First-principles data

A neutral Be vacancy (V_Be) (site 1 of 3) in Be₁₂Pt in I4/mmm (supercell of 52 atoms, under platinum-rich conditions) was studied in r2SCAN, where its formation energy equals 0.07 eV.

A neutral Ge vacancy (V_Ge) in WGeSi in I4mm (27-atom supercell, elemental reference states) was studied in PBEsol, where its formation energy equals 2.15 eV.

Neutral Ge on the Si site (Ge_Si) (site 4 of 5) in ordered Sn₀.₀₆₂₅Ge₀.₀₆₂₅Si₀.₈₇₅ in P-42m (32-atom supercell, elemental reference states) was studied in r2SCAN (remark: doubtful: it includes the strain energy of another functional's geometry), where its formation energy equals 0.01 eV.

Within PBEsol, a neutral Cu vacancy (V_Cu) in Cu₂NF in P-4m2 (32-atom supercell, elemental reference states) is found to have a formation energy of 1.19 eV.

Within revPBE, a neutral Ga vacancy (V_Ga) in CaGa₂Sb₂ in R-3m (35-atom supercell, elemental reference states) is found to have a formation energy of 1.51 eV.

A neutral Te vacancy in Mo2SSe2Te in P21/m (24-atom cell, from the pure elements) was studied in MACE-MPA-0+D3(BJ) (machine-learned potential), where its formation energy equals 2.19 eV.

A neutral Si vacancy (V_Si) (site 1 of 4) in ordered Sn₀.₃₇₅Si₀.₆₂₅ in Amm2 (supercell of 32 atoms, under silicon-rich conditions) was studied in PBEsol, where its formation energy equals 1.56 eV.

A neutral P-on-In antisite in CuPt-ordered InGaP2 in R3m (28-atom cell, from the pure elements) was studied in PW91 (remark: doubtful: it includes the strain energy of another functional's geometry), where its formation energy equals 1.63 eV.

Within r2SCAN, a neutral Bi-on-Sb antisite in BiSbSe3 in R3m (under -0.5% of biaxial strain in the (0001) plane, 35-atom cell, from the pure elements) (remark: doubtful: it includes the strain energy of another functional's geometry) is found to have a formation energy of -0.39 eV.

Within PBEsol, a neutral Pt vacancy in a sheet of SnPtSe4 (under -2% of biaxial strain in its plane, 36-atom cell, from the pure elements) is found to have a formation energy of 4.30 eV.

A neutral Ba vacancy (V_Ba) (site 1 of 2) in Ba₃ZrHf₂O₉ in P4/mmm (30-atom supercell, elemental reference states) was studied in PBEsol, where its formation energy equals 9.00 eV.

Within r2SCAN, a neutral P vacancy (V_P) in MgCdPI in P3m1 (biaxial ε_∥ = -1%, (0001) plane in the ordered lattice's basis, cell size 36 atoms, μ_i at pure-element values) (remark: doubtful: it includes the strain energy of another functional's geometry) is found to have a formation energy of 2.07 eV.

Within PBEsol, a neutral Hf interstitial in HfO2 in P42/nmc (under +3% of biaxial strain in the (001) plane, 24-atom cell, O-rich) is found to have a formation energy of 14.11 eV.

Within SevenNet-l3i5 (machine-learned potential), a neutral Cs vacancy (V_Cs) (12-fold site) in Cs₂Tl₂Cl₃F₃ in R3m (30-atom supercell, elemental reference states) is found to have a formation energy of 4.08 eV.

Within LDA, a neutral O vacancy (V_O) (next to 3 La and 1 Y) in LaYO₃ in P2₁/m (30-atom supercell, elemental reference states) is found to have a formation energy of 7.24 eV.

Within SevenNet-0 (machine-learned potential), neutral N in an interstitial position (Nᵢ) in YB₆ in Pm-3m (supercell of 28 atoms, under yttrium-rich conditions) is found to have a formation energy of 0.06 eV.

A neutral Si vacancy (V_Si) (site 1 of 9) in ordered Ge₀.₂₅Si₀.₇₅ in Cm (supercell of 36 atoms, under germanium-rich conditions) was studied in r2SCAN (remark: doubtful: it includes the strain energy of another functional's geometry), where its formation energy equals 4.07 eV.

A neutral O interstitial in RuCo5Al6 in P4/mmm (24-atom cell, from the pure elements) was studied in PBEsol (remark: doubtful: it includes the strain energy of another functional's geometry), where its formation energy equals -0.66 eV.

Neutral Fe on the Co site (Fe_Co) in CoFe in R-3m (supercell of 32 atoms, under iron-rich conditions) was studied in PBE, where its formation energy equals 0.28 eV.

A neutral Zn vacancy (site 4 of 4) in MgZn2O3 in P3m1 (36-atom cell, from the pure elements) was studied in SevenNet-l3i5 (machine-learned potential), where its formation energy equals 5.12 eV.

Within LDA, a neutral Ba interstitial (Baᵢ) in orthorhombic BaBr₂ in Pnma (supercell of 24 atoms, under bromine-rich conditions) (remark: doubtful: it includes the strain energy of another functional's geometry) is found to have a formation energy of 9.20 eV.

Within r2SCAN, neutral Al on the In site (Al_In) in InAlO₃ in R32 (40-atom supercell, elemental reference states) (remark: doubtful: it includes the strain energy of another functional's geometry) is found to have a formation energy of -3.09 eV.

Within revPBE, a neutral As interstitial (Asᵢ) in Ga₁₀AlInP₁₀As₂ in P1 (24-atom supercell, elemental reference states) (remark: doubtful: it includes the strain energy of another functional's geometry) is found to have a formation energy of 3.05 eV.

A neutral As vacancy (next to 1 Ga and 3 In) in InGaPAs in Cm (36-atom cell, from the pure elements) was studied in PBE (remark: doubtful), where its formation energy equals 2.09 eV.